{"compound": "zinc blende indium(III) phosphide", "space_group": "F-43m", "system": "Na_In, charge -1, spin 1/2, about C3v symmetry, nucleus: P with 3 In at 2.55 to 2.56 Å and 1 Na at 2.79 Å, with the most spin", "method": "DFT-HSE06", "remark": "the isotropic part lacks core polarization", "A_iso(³¹P) [MHz]": 118, "³¹P anisotropic hyperfine coupling constant b (A∥ = a + 2b) [MHz]": 225}
{"compound": "3C-gallium(III) phosphide", "system": "Mg_Ga–V_P center, charge -1, spin 1/2, about Cs symmetry, nucleus: P with 4 Ga at 2.35 to 2.38 Å, 5.85 Å from the atom with the most spin, mean of 2 alike", "method": "r2SCAN on HSE06 geometries", "remark": "the isotropic part lacks core polarization", "A_iso(³¹P) [MHz]": 106, "³¹P anisotropic hyperfine coupling constant b (A∥ = a + 2b) [MHz]": 10.8}